Relaxed structures from a DFT study of the etch step (*O)SiF3 + HF(g) + HF(g) → *OH + HF(g) + SiF4(g) (HF breaking the last Si-O back bond, with a second HF as the proton's relay; once the site has reacted with 2 HF) on α-quartz SiO2(10-10) with 7.6 vicinal silanols per nm²

They can include metastable forms, forms that only their symmetry keeps from distorting, and reference structures, such as a clean host or a free molecule. Many lattices were held, and may come from another functional. Learned potentials proposed many of the starting structures, and made any amorphous part.

A slab (5 F, 23 H, 69 O and 30 Si atoms), relaxed in r2SCAN+rVV10 with the first 50 atoms held:
127
Lattice="11.1211 0 0 0.9374 11.7659 0 0 0 25" pbc="T T F"
O 2.27 1.44 6
O 9.13 3.794 6
O 4.869 6.147 6
O 11.729 8.5 6
O 7.468 10.853 6
H 9.507 0.821 6.15
H 1.326 1.627 6.058
H 5.245 3.174 6.15
H 8.186 3.98 6.058
H 0.985 5.527 6.15
H 3.925 6.333 6.058
H 7.845 7.88 6.15
H 10.785 8.686 6.058
H 3.584 10.234 6.15
H 6.524 11.04 6.058
O 10.154 1.363 6.607
O 5.893 3.716 6.607
O 1.633 6.069 6.607
O 8.493 8.422 6.607
O 4.232 10.776 6.607
Si 2.844 0.477 7.166
Si 9.704 2.83 7.166
Si 5.443 5.183 7.166
Si 1.182 7.536 7.166
Si 8.042 9.889 7.166
O 4.239 1.069 7.729
O 11.099 3.422 7.729
O 6.838 5.776 7.729
O 2.577 8.129 7.729
O 9.437 10.482 7.729
O 1.736 0.404 8.335
O 8.596 2.757 8.335
O 4.335 5.111 8.335
O 11.195 7.464 8.335
O 6.935 9.817 8.335
O 6.589 1.14 8.897
O 2.328 3.493 8.897
O 9.188 5.846 8.897
O 4.928 8.199 8.897
O 11.788 10.553 8.897
Si 5.005 1.33 9.123
Si 0.744 3.684 9.123
Si 7.604 6.037 9.123
Si 3.343 8.39 9.123
Si 10.203 10.743 9.123
Si 8.002 1.723 9.425
Si 3.741 4.076 9.425
Si 10.601 6.429 9.425
Si 6.34 8.782 9.425
Si 2.079 11.135 9.425
O 0.485 5.19 9.647
O 3.092 9.903 9.649
O 9.003 0.482 9.655
O 4.737 2.831 9.656
O 7.35 7.545 9.655
O 11.319 2.633 10.221
O 7.011 4.976 10.173
O 2.79 7.366 10.248
O 9.667 9.689 10.221
O 4.528 0.284 10.258
O 0.906 0.149 10.817
O 7.759 2.499 10.816
O 3.553 4.892 10.811
O 10.4 7.203 10.821
O 6.112 9.545 10.819
Si 0.692 1.647 11.4
Si 7.417 3.984 11.369
Si 3.215 6.349 11.44
Si 10.118 8.684 11.395
Si 5.691 10.97 11.43
O 2.085 2.179 12.013
O 8.742 4.556 12.083
O 11.492 9.216 12.088
O 4.513 6.975 12.186
O 4.304 10.863 12.264
O 6.142 3.928 12.354
O 10.647 1.605 12.522
O 1.977 6.222 12.473
O 8.911 8.609 12.459
O 6.88 11.358 12.468
H 3.097 9.705 12.821
O 9.511 11.734 12.805
O 11.113 4.6 13.188
H 4.44 11.036 13.22
O 6.865 7.176 13.312
Si 7.086 0.234 13.362
O 4.327 2.276 13.398
Si 9.549 4.852 13.449
Si 9.921 0.585 13.528
Si 2.719 2.491 13.482
O 6.866 1.788 13.628
Si 5.766 2.972 13.608
Si 5.273 7.269 13.591
O 2.578 9.322 13.58
Si 0.919 9.558 13.568
Si 1.42 5.241 13.652
Si 8.358 7.667 13.657
O 2.47 4.035 13.844
O 9.313 6.394 13.87
O 11.808 11.105 13.887
O 4.935 8.719 14.199
O 2.023 1.577 14.607
O 9.008 3.88 14.649
O 4.876 6.105 14.678
O 11.467 8.552 14.689
F 4.3 10.915 14.796
H 2.359 0.706 14.854
O 9.451 1.241 14.927
H 9.332 2.218 14.938
H 8.077 3.985 14.92
O 7.984 11.294 14.906
O 6.017 3.771 14.989
H 5.583 4.659 15.024
O 8.526 8.517 15.04
H 10.549 8.613 15.005
H 8.232 9.441 15.017
O 1.299 5.975 15.069
H 1.061 6.915 15.104
H 4.137 6.376 15.25
Si 3.687 9.352 15.152
H 8.723 11.71 15.399
F 3.172 7.882 15.656
H 6.946 11.223 15.882
F 2.484 10.092 15.957
F 4.782 9.423 16.646
H 5.465 10.19 16.649
F 6.358 11.141 16.695

A slab (5 F, 23 H, 69 O and 30 Si atoms), relaxed in r2SCAN+rVV10 with the first 50 atoms held:
127
Lattice="11.1211 0 0 0.9374 11.7659 0 0 0 25" pbc="T T F"
O 2.27 1.44 6
O 9.13 3.794 6
O 4.869 6.147 6
O 11.729 8.5 6
O 7.468 10.853 6
H 9.507 0.821 6.15
H 1.326 1.627 6.058
H 5.245 3.174 6.15
H 8.186 3.98 6.058
H 0.985 5.527 6.15
H 3.925 6.333 6.058
H 7.845 7.88 6.15
H 10.785 8.686 6.058
H 3.584 10.234 6.15
H 6.524 11.04 6.058
O 10.154 1.363 6.607
O 5.893 3.716 6.607
O 1.633 6.069 6.607
O 8.493 8.422 6.607
O 4.232 10.776 6.607
Si 2.844 0.477 7.166
Si 9.704 2.83 7.166
Si 5.443 5.183 7.166
Si 1.182 7.536 7.166
Si 8.042 9.889 7.166
O 4.239 1.069 7.729
O 11.099 3.422 7.729
O 6.838 5.776 7.729
O 2.577 8.129 7.729
O 9.437 10.482 7.729
O 1.736 0.404 8.335
O 8.596 2.757 8.335
O 4.335 5.111 8.335
O 11.195 7.464 8.335
O 6.935 9.817 8.335
O 6.589 1.14 8.897
O 2.328 3.493 8.897
O 9.188 5.846 8.897
O 4.928 8.199 8.897
O 11.788 10.553 8.897
Si 5.005 1.33 9.123
Si 0.744 3.684 9.123
Si 7.604 6.037 9.123
Si 3.343 8.39 9.123
Si 10.203 10.743 9.123
Si 8.002 1.723 9.425
Si 3.741 4.076 9.425
Si 10.601 6.429 9.425
Si 6.34 8.782 9.425
Si 2.079 11.135 9.425
O 0.487 5.191 9.645
O 9.002 0.481 9.65
O 4.74 2.831 9.667
O 7.347 7.544 9.656
O 3.085 9.896 9.656
O 4.401 0.247 10.147
O 11.325 2.634 10.227
O 7.017 4.984 10.204
O 9.692 9.69 10.233
O 2.81 7.364 10.256
O 0.927 0.146 10.821
O 7.79 2.498 10.816
O 3.573 4.897 10.817
O 10.43 7.212 10.822
O 6.101 9.542 10.823
Si 5.8 11.041 11.334
Si 0.648 1.632 11.418
Si 7.446 3.97 11.386
Si 3.219 6.349 11.446
Si 10.199 8.702 11.4
O 11.596 9.242 12.046
O 7.161 11.633 11.958
O 2.028 2.158 12.077
O 8.775 4.566 12.073
O 4.52 6.98 12.22
O 6.223 3.821 12.428
O 4.565 10.914 12.384
O 10.551 1.547 12.474
O 1.985 6.238 12.478
O 9.024 8.64 12.502
H 3.228 9.855 12.918
O 9.519 11.63 13.116
O 11.153 4.561 13.179
O 6.959 7.216 13.232
Si 7.011 0.116 13.341
H 4.643 11.337 13.252
O 4.321 2.232 13.385
Si 9.589 4.837 13.44
Si 2.721 2.506 13.508
Si 5.391 7.225 13.547
Si 1.02 9.597 13.531
Si 9.958 0.59 13.642
O 2.684 9.383 13.6
Si 5.785 2.868 13.676
Si 1.44 5.239 13.651
Si 8.465 7.676 13.672
O 6.807 1.627 13.843
O 2.539 4.073 13.824
O 9.386 6.383 13.86
O 11.927 11.134 13.883
H 5.818 9.42 14.125
O 5.093 8.764 14.195
O 7.27 10.819 14.406
O 9.039 3.887 14.644
O 11.528 8.554 14.604
O 2.027 1.673 14.692
O 5.03 6.165 14.718
H 8.115 3.967 14.935
F 4.236 10.926 14.898
H 2.28 0.781 14.95
O 9.73 1.332 15.033
H 9.535 2.29 15.019
O 5.985 3.708 15.04
H 5.603 4.61 15.047
H 8.163 9.383 15.024
O 1.289 5.974 15.063
H 1.039 6.913 15.071
O 8.518 8.477 15.078
H 10.736 8.774 15.115
H 4.254 6.409 15.251
Si 3.657 9.419 15.343
H 7.016 11.126 15.31
F 3.213 7.857 15.461
F 2.362 10.029 16.065
F 4.697 9.357 16.623
H 5.774 10.464 16.887
F 6.491 11.093 16.857

A slab (5 F, 23 H, 69 O and 30 Si atoms), relaxed in r2SCAN+rVV10 with the first 50 atoms held:
127
Lattice="11.1211 0 0 0.9374 11.7659 0 0 0 25" pbc="T T F"
O 2.27 1.44 6
O 9.13 3.794 6
O 4.869 6.147 6
O 11.729 8.5 6
O 7.468 10.853 6
H 9.507 0.821 6.15
H 1.326 1.627 6.058
H 5.245 3.174 6.15
H 8.186 3.98 6.058
H 0.985 5.527 6.15
H 3.925 6.333 6.058
H 7.845 7.88 6.15
H 10.785 8.686 6.058
H 3.584 10.234 6.15
H 6.524 11.04 6.058
O 10.154 1.363 6.607
O 5.893 3.716 6.607
O 1.633 6.069 6.607
O 8.493 8.422 6.607
O 4.232 10.776 6.607
Si 2.844 0.477 7.166
Si 9.704 2.83 7.166
Si 5.443 5.183 7.166
Si 1.182 7.536 7.166
Si 8.042 9.889 7.166
O 4.239 1.069 7.729
O 11.099 3.422 7.729
O 6.838 5.776 7.729
O 2.577 8.129 7.729
O 9.437 10.482 7.729
O 1.736 0.404 8.335
O 8.596 2.757 8.335
O 4.335 5.111 8.335
O 11.195 7.464 8.335
O 6.935 9.817 8.335
O 6.589 1.14 8.897
O 2.328 3.493 8.897
O 9.188 5.846 8.897
O 4.928 8.199 8.897
O 11.788 10.553 8.897
Si 5.005 1.33 9.123
Si 0.744 3.684 9.123
Si 7.604 6.037 9.123
Si 3.343 8.39 9.123
Si 10.203 10.743 9.123
Si 8.002 1.723 9.425
Si 3.741 4.076 9.425
Si 10.601 6.429 9.425
Si 6.34 8.782 9.425
Si 2.079 11.135 9.425
O 9.003 0.481 9.649
O 0.488 5.19 9.65
O 4.742 2.832 9.66
O 7.346 7.544 9.655
O 3.084 9.895 9.657
O 4.415 0.268 10.193
O 11.284 2.617 10.189
O 7.015 4.982 10.192
O 9.693 9.691 10.23
O 2.805 7.359 10.256
O 0.962 0.152 10.824
O 7.783 2.502 10.816
O 3.579 4.885 10.818
O 10.432 7.216 10.821
O 6.128 9.552 10.824
Si 0.69 1.656 11.377
Si 7.496 3.993 11.37
Si 3.239 6.341 11.438
Si 10.157 8.697 11.409
Si 5.87 11.051 11.354
O 2.096 2.287 11.891
O 8.865 4.585 11.981
O 7.223 11.656 11.964
O 11.513 9.228 12.135
O 4.566 6.965 12.159
O 8.927 8.625 12.448
O 10.694 1.574 12.527
O 6.33 3.923 12.477
O 2.051 6.195 12.518
O 4.707 10.817 12.486
H 3.08 9.776 13.005
O 9.595 11.747 13.018
H 4.472 11.524 13.109
O 4.39 2.317 13.236
O 11.179 4.571 13.168
Si 7.097 0.173 13.336
Si 2.786 2.503 13.342
O 6.935 7.15 13.279
Si 9.615 4.862 13.384
Si 5.357 7.191 13.542
H 5.181 9.481 13.585
Si 0.931 9.555 13.633
Si 10.025 0.617 13.654
Si 5.834 2.924 13.659
Si 1.467 5.207 13.68
Si 8.43 7.67 13.655
O 2.58 9.295 13.692
O 6.845 1.683 13.826
O 9.397 6.401 13.812
O 2.504 3.984 13.903
O 11.887 11.102 13.968
O 2.144 1.301 14.208
O 5.004 8.707 14.175
O 7.504 10.884 14.46
O 9.024 3.905 14.566
O 4.932 6.137 14.693
O 11.447 8.528 14.72
H 8.132 4.055 14.915
O 9.782 1.379 15.036
H 9.511 2.316 14.99
O 8.55 8.492 15.043
H 8.191 9.406 14.976
F 4.222 10.811 14.989
H 2.422 1.035 15.088
O 5.917 3.705 15.066
H 5.52 4.601 15.076
O 1.31 5.941 15.09
H 1.029 6.871 15.116
H 10.547 8.64 15.076
H 4.172 6.425 15.234
H 7.102 11.18 15.307
Si 3.668 9.348 15.479
F 3.198 7.794 15.596
F 2.384 9.947 16.224
F 4.768 9.245 16.695
F 6.447 11.132 16.834
H 5.805 10.43 16.863

A slab (5 F, 23 H, 69 O and 30 Si atoms), relaxed in r2SCAN+rVV10 with the first 50 atoms held:
127
Lattice="11.1211 0 0 0.9374 11.7659 0 0 0 25" pbc="T T F"
O 2.27 1.44 6
O 9.13 3.794 6
O 4.869 6.147 6
O 11.729 8.5 6
O 7.468 10.853 6
H 9.507 0.821 6.15
H 1.326 1.627 6.058
H 5.245 3.174 6.15
H 8.186 3.98 6.058
H 0.985 5.527 6.15
H 3.925 6.333 6.058
H 7.845 7.88 6.15
H 10.785 8.686 6.058
H 3.584 10.234 6.15
H 6.524 11.04 6.058
O 10.154 1.363 6.607
O 5.893 3.716 6.607
O 1.633 6.069 6.607
O 8.493 8.422 6.607
O 4.232 10.776 6.607
Si 2.844 0.477 7.166
Si 9.704 2.83 7.166
Si 5.443 5.183 7.166
Si 1.182 7.536 7.166
Si 8.042 9.889 7.166
O 4.239 1.069 7.729
O 11.099 3.422 7.729
O 6.838 5.776 7.729
O 2.577 8.129 7.729
O 9.437 10.482 7.729
O 1.736 0.404 8.335
O 8.596 2.757 8.335
O 4.335 5.111 8.335
O 11.195 7.464 8.335
O 6.935 9.817 8.335
O 6.589 1.14 8.897
O 2.328 3.493 8.897
O 9.188 5.846 8.897
O 4.928 8.199 8.897
O 11.788 10.553 8.897
Si 5.005 1.33 9.123
Si 0.744 3.684 9.123
Si 7.604 6.037 9.123
Si 3.343 8.39 9.123
Si 10.203 10.743 9.123
Si 8.002 1.723 9.425
Si 3.741 4.076 9.425
Si 10.601 6.429 9.425
Si 6.34 8.782 9.425
Si 2.079 11.135 9.425
O 4.744 2.834 9.648
O 9.01 0.484 9.652
O 0.487 5.189 9.653
O 7.339 7.541 9.654
O 3.081 9.894 9.66
O 4.447 0.286 10.231
O 11.286 2.616 10.194
O 7.081 4.984 10.221
O 2.812 7.35 10.247
O 9.583 9.681 10.169
O 0.964 0.147 10.827
O 7.804 2.501 10.823
O 3.634 4.891 10.815
O 10.393 7.219 10.81
O 6.114 9.563 10.822
Si 0.711 1.655 11.37
Si 7.603 4.003 11.386
Si 3.254 6.342 11.432
Si 9.95 8.671 11.369
Si 5.878 11.051 11.395
O 2.132 2.289 11.845
O 9.007 4.53 11.998
O 7.244 11.616 12.034
O 4.538 6.977 12.211
O 11.18 9.305 12.174
O 8.645 8.478 12.302
O 2.021 6.086 12.436
O 6.469 4.007 12.526
O 4.706 10.84 12.526
O 10.766 1.582 12.566
H 3.014 9.743 12.602
O 8.707 0.015 13.047
O 4.485 2.393 13.053
O 2.507 9.116 13.138
H 4.379 11.571 13.085
Si 2.889 2.485 13.258
Si 7.146 0.219 13.363
O 11.217 4.615 13.443
Si 9.633 4.866 13.456
O 6.844 6.983 13.507
Si 0.981 9.512 13.482
Si 5.882 2.98 13.626
Si 5.255 7.21 13.64
Si 8.327 7.624 13.645
H 4.92 9.488 13.582
Si 10.113 0.577 13.667
Si 1.579 5.193 13.714
O 6.892 1.741 13.825
O 9.374 6.413 13.814
O 2.546 3.907 13.928
O 11.994 11.06 13.93
O 2.416 1.174 14.099
O 5.041 8.743 14.219
O 7.562 10.989 14.549
O 9 3.901 14.612
O 11.654 8.499 14.681
O 4.693 6.19 14.775
H 8.102 4.057 14.937
O 8.6 8.557 14.937
H 8.228 9.464 14.856
H 2.592 1.052 15.036
H 9.577 2.247 15.035
H 3.756 6.266 15.048
H 10.728 8.533 14.973
O 9.901 1.328 15.069
O 5.813 3.72 15.057
H 5.379 4.599 15.077
O 1.787 6.072 15.056
H 1.386 6.968 15.059
F 4.44 10.781 15.391
H 7.548 11.303 15.472
F 3.359 8.357 16.028
Si 4.523 9.406 16.182
F 5.987 8.845 16.497
H 7.079 10.095 17.226
F 7.456 10.951 17.212
F 4.194 9.964 17.637

A slab (5 F, 23 H, 69 O and 30 Si atoms), relaxed in r2SCAN+rVV10 with the first 50 atoms held:
127
Lattice="11.1211 0 0 0.9374 11.7659 0 0 0 25" pbc="T T F"
O 2.27 1.44 6
O 9.13 3.794 6
O 4.869 6.147 6
O 11.729 8.5 6
O 7.468 10.853 6
H 9.507 0.821 6.15
H 1.326 1.627 6.058
H 5.245 3.174 6.15
H 8.186 3.98 6.058
H 0.985 5.527 6.15
H 3.925 6.333 6.058
H 7.845 7.88 6.15
H 10.785 8.686 6.058
H 3.584 10.234 6.15
H 6.524 11.04 6.058
O 10.154 1.363 6.607
O 5.893 3.716 6.607
O 1.633 6.069 6.607
O 8.493 8.422 6.607
O 4.232 10.776 6.607
Si 2.844 0.477 7.166
Si 9.704 2.83 7.166
Si 5.443 5.183 7.166
Si 1.182 7.536 7.166
Si 8.042 9.889 7.166
O 4.239 1.069 7.729
O 11.099 3.422 7.729
O 6.838 5.776 7.729
O 2.577 8.129 7.729
O 9.437 10.482 7.729
O 1.736 0.404 8.335
O 8.596 2.757 8.335
O 4.335 5.111 8.335
O 11.195 7.464 8.335
O 6.935 9.817 8.335
O 6.589 1.14 8.897
O 2.328 3.493 8.897
O 9.188 5.846 8.897
O 4.928 8.199 8.897
O 11.788 10.553 8.897
Si 5.005 1.33 9.123
Si 0.744 3.684 9.123
Si 7.604 6.037 9.123
Si 3.343 8.39 9.123
Si 10.203 10.743 9.123
Si 8.002 1.723 9.425
Si 3.741 4.076 9.425
Si 10.601 6.429 9.425
Si 6.34 8.782 9.425
Si 2.079 11.135 9.425
O 4.744 2.834 9.646
O 9.009 0.483 9.651
O 0.485 5.189 9.654
O 7.339 7.541 9.655
O 3.082 9.895 9.658
O 4.45 0.288 10.232
O 11.291 2.619 10.199
O 7.079 4.981 10.216
O 2.805 7.347 10.242
O 9.591 9.684 10.177
O 0.96 0.146 10.826
O 7.813 2.503 10.823
O 3.621 4.883 10.814
O 10.392 7.219 10.811
O 6.112 9.567 10.822
Si 0.709 1.651 11.373
Si 7.602 4.005 11.384
Si 3.26 6.342 11.425
Si 9.964 8.673 11.376
Si 5.869 11.052 11.4
O 2.13 2.27 11.865
O 9.001 4.545 11.998
O 7.233 11.612 12.053
O 4.559 6.968 12.171
O 11.208 9.298 12.171
O 8.666 8.493 12.322
O 2.039 6.092 12.447
O 6.463 3.994 12.515
O 4.687 10.859 12.522
O 10.76 1.577 12.566
H 3.058 9.735 12.697
O 8.701 0.016 13.062
O 4.484 2.388 13.063
H 4.373 11.595 13.082
O 2.518 9.11 13.203
Si 2.89 2.48 13.272
Si 7.139 0.222 13.375
O 11.227 4.606 13.418
Si 9.647 4.878 13.447
O 6.879 6.879 13.437
Si 0.985 9.512 13.495
Si 5.881 2.983 13.628
Si 5.3 7.214 13.592
Si 8.319 7.598 13.632
H 4.993 9.478 13.567
Si 10.109 0.579 13.672
Si 1.583 5.191 13.713
O 6.891 1.744 13.84
O 9.418 6.43 13.815
O 2.545 3.902 13.941
O 11.988 11.061 13.941
O 2.436 1.166 14.132
O 5.182 8.727 14.161
O 9.014 3.921 14.611
O 7.554 11.001 14.571
O 4.714 6.198 14.733
O 11.633 8.506 14.694
H 8.131 9.433 14.835
H 8.111 4.077 14.925
H 9.593 2.27 15.019
O 5.811 3.742 15.049
H 5.384 4.628 15.047
H 3.784 6.304 15.01
H 1.348 6.96 15.05
O 8.489 8.523 14.95
H 10.701 8.526 14.964
H 2.605 1.082 15.074
O 9.908 1.347 15.069
O 1.759 6.069 15.062
H 7.605 11.307 15.491
F 4.401 10.75 15.714
F 3.307 8.403 16.16
Si 4.366 9.458 16.602
F 5.797 8.827 16.801
H 7.261 9.892 17.217
F 7.594 10.761 17.261
F 3.939 9.948 18.028

A slab (5 F, 23 H, 69 O and 30 Si atoms), relaxed in r2SCAN+rVV10 with the first 50 atoms held:
127
Lattice="11.1211 0 0 0.9374 11.7659 0 0 0 25" pbc="T T F"
O 2.27 1.44 6
O 9.13 3.794 6
O 4.869 6.147 6
O 11.729 8.5 6
O 7.468 10.853 6
H 9.507 0.821 6.15
H 1.326 1.627 6.058
H 5.245 3.174 6.15
H 8.186 3.98 6.058
H 0.985 5.527 6.15
H 3.925 6.333 6.058
H 7.845 7.88 6.15
H 10.785 8.686 6.058
H 3.584 10.234 6.15
H 6.524 11.04 6.058
O 10.154 1.363 6.607
O 5.893 3.716 6.607
O 1.633 6.069 6.607
O 8.493 8.422 6.607
O 4.232 10.776 6.607
Si 2.844 0.477 7.166
Si 9.704 2.83 7.166
Si 5.443 5.183 7.166
Si 1.182 7.536 7.166
Si 8.042 9.889 7.166
O 4.239 1.069 7.729
O 11.099 3.422 7.729
O 6.838 5.776 7.729
O 2.577 8.129 7.729
O 9.437 10.482 7.729
O 1.736 0.404 8.335
O 8.596 2.757 8.335
O 4.335 5.111 8.335
O 11.195 7.464 8.335
O 6.935 9.817 8.335
O 6.589 1.14 8.897
O 2.328 3.493 8.897
O 9.188 5.846 8.897
O 4.928 8.199 8.897
O 11.788 10.553 8.897
Si 5.005 1.33 9.123
Si 0.744 3.684 9.123
Si 7.604 6.037 9.123
Si 3.343 8.39 9.123
Si 10.203 10.743 9.123
Si 8.002 1.723 9.425
Si 3.741 4.076 9.425
Si 10.601 6.429 9.425
Si 6.34 8.782 9.425
Si 2.079 11.135 9.425
O 4.743 2.834 9.648
O 9.01 0.484 9.652
O 0.486 5.189 9.654
O 7.338 7.541 9.654
O 3.082 9.894 9.659
O 4.452 0.287 10.234
O 11.287 2.616 10.194
O 7.08 4.983 10.22
O 2.808 7.35 10.246
O 9.58 9.681 10.166
O 0.964 0.146 10.827
O 7.804 2.5 10.823
O 3.631 4.892 10.814
O 10.392 7.22 10.809
O 6.118 9.565 10.822
Si 0.711 1.654 11.37
Si 7.601 4.002 11.386
Si 3.253 6.343 11.431
Si 9.949 8.673 11.369
Si 5.88 11.051 11.4
O 2.13 2.285 11.85
O 9.004 4.529 11.996
O 7.241 11.615 12.05
O 4.539 6.982 12.203
O 11.179 9.313 12.169
O 8.645 8.483 12.304
O 2.026 6.086 12.441
O 6.468 4.002 12.525
O 4.702 10.84 12.525
O 10.764 1.578 12.564
H 3.003 9.748 12.599
O 8.703 0.028 13.07
O 4.481 2.397 13.062
O 2.501 9.12 13.138
H 4.372 11.573 13.081
Si 2.884 2.48 13.264
Si 7.14 0.223 13.381
O 11.215 4.62 13.435
Si 9.632 4.87 13.453
O 6.84 6.986 13.502
Si 0.974 9.513 13.481
Si 5.878 2.986 13.633
Si 5.251 7.216 13.634
Si 8.323 7.627 13.644
H 4.91 9.494 13.581
Si 10.116 0.583 13.677
Si 1.578 5.192 13.716
O 6.881 1.743 13.845
O 9.37 6.416 13.812
O 2.537 3.901 13.934
O 11.987 11.058 13.939
O 2.417 1.162 14.1
O 5.036 8.748 14.214
O 9.004 3.907 14.612
O 7.557 10.989 14.565
O 11.644 8.492 14.672
O 4.684 6.197 14.767
H 8.109 4.065 14.943
O 8.589 8.554 14.941
H 8.219 9.463 14.863
H 2.61 1.025 15.032
H 9.609 2.27 15.031
H 3.749 6.28 15.045
H 10.719 8.529 14.97
O 9.933 1.351 15.073
O 5.811 3.74 15.056
H 5.373 4.617 15.072
O 1.782 6.069 15.06
H 1.378 6.963 15.06
F 4.447 10.776 15.408
H 7.546 11.293 15.49
F 3.333 8.361 16.009
Si 4.508 9.392 16.185
F 5.959 8.799 16.501
H 7.073 10.005 17.229
F 7.46 10.856 17.235
F 4.182 9.94 17.643

A slab (5 F, 23 H, 69 O and 30 Si atoms), relaxed in r2SCAN+rVV10 with the first 50 atoms held:
127
Lattice="11.1211 0 0 0.9374 11.7659 0 0 0 25" pbc="T T F"
O 2.27 1.44 6
O 9.13 3.794 6
O 4.869 6.147 6
O 11.729 8.5 6
O 7.468 10.853 6
H 9.507 0.821 6.15
H 1.326 1.627 6.058
H 5.245 3.174 6.15
H 8.186 3.98 6.058
H 0.985 5.527 6.15
H 3.925 6.333 6.058
H 7.845 7.88 6.15
H 10.785 8.686 6.058
H 3.584 10.234 6.15
H 6.524 11.04 6.058
O 10.154 1.363 6.607
O 5.893 3.716 6.607
O 1.633 6.069 6.607
O 8.493 8.422 6.607
O 4.232 10.776 6.607
Si 2.844 0.477 7.166
Si 9.704 2.83 7.166
Si 5.443 5.183 7.166
Si 1.182 7.536 7.166
Si 8.042 9.889 7.166
O 4.239 1.069 7.729
O 11.099 3.422 7.729
O 6.838 5.776 7.729
O 2.577 8.129 7.729
O 9.437 10.482 7.729
O 1.736 0.404 8.335
O 8.596 2.757 8.335
O 4.335 5.111 8.335
O 11.195 7.464 8.335
O 6.935 9.817 8.335
O 6.589 1.14 8.897
O 2.328 3.493 8.897
O 9.188 5.846 8.897
O 4.928 8.199 8.897
O 11.788 10.553 8.897
Si 5.005 1.33 9.123
Si 0.744 3.684 9.123
Si 7.604 6.037 9.123
Si 3.343 8.39 9.123
Si 10.203 10.743 9.123
Si 8.002 1.723 9.425
Si 3.741 4.076 9.425
Si 10.601 6.429 9.425
Si 6.34 8.782 9.425
Si 2.079 11.135 9.425
O 4.744 2.834 9.646
O 9.009 0.484 9.651
O 0.486 5.189 9.654
O 7.34 7.541 9.655
O 3.082 9.895 9.658
O 4.45 0.288 10.233
O 11.29 2.619 10.199
O 7.079 4.981 10.216
O 2.805 7.348 10.243
O 9.592 9.684 10.177
O 0.959 0.146 10.826
O 7.813 2.503 10.823
O 3.622 4.884 10.814
O 10.392 7.219 10.81
O 6.111 9.567 10.821
Si 0.708 1.652 11.373
Si 7.603 4.005 11.384
Si 3.26 6.342 11.426
Si 9.964 8.673 11.376
Si 5.867 11.051 11.401
O 2.129 2.272 11.864
O 9.002 4.544 11.996
O 7.23 11.61 12.056
O 4.557 6.97 12.174
O 11.208 9.296 12.173
O 8.665 8.493 12.321
O 2.038 6.092 12.446
O 6.465 3.996 12.516
O 4.684 10.858 12.522
O 10.759 1.578 12.566
H 3.056 9.731 12.705
O 8.699 0.017 13.059
O 4.484 2.39 13.058
H 4.369 11.595 13.08
O 2.515 9.109 13.214
Si 2.89 2.481 13.27
Si 7.138 0.222 13.376
O 11.227 4.605 13.418
Si 9.646 4.878 13.446
O 6.878 6.882 13.439
Si 0.981 9.512 13.499
Si 5.881 2.984 13.627
Si 5.299 7.215 13.595
Si 8.319 7.598 13.631
H 4.993 9.478 13.575
Si 10.106 0.58 13.671
Si 1.582 5.191 13.713
O 6.889 1.744 13.84
O 9.417 6.43 13.813
O 2.545 3.902 13.94
O 11.984 11.062 13.942
O 2.438 1.167 14.128
O 5.178 8.726 14.17
O 9.012 3.921 14.609
O 7.558 11.002 14.576
O 4.714 6.196 14.734
O 11.625 8.509 14.699
H 8.132 9.433 14.839
H 8.11 4.081 14.925
O 8.493 8.524 14.949
H 9.586 2.27 15.019
O 5.808 3.742 15.048
H 5.381 4.627 15.046
H 3.784 6.303 15.012
H 10.692 8.531 14.967
H 2.602 1.082 15.071
O 9.901 1.347 15.068
O 1.756 6.069 15.061
H 1.342 6.958 15.051
H 7.607 11.315 15.494
F 4.339 10.743 15.71
F 3.301 8.372 16.165
Si 4.325 9.459 16.609
F 5.773 8.87 16.823
H 7.202 9.953 17.232
F 7.567 10.811 17.268
F 3.874 9.949 18.028
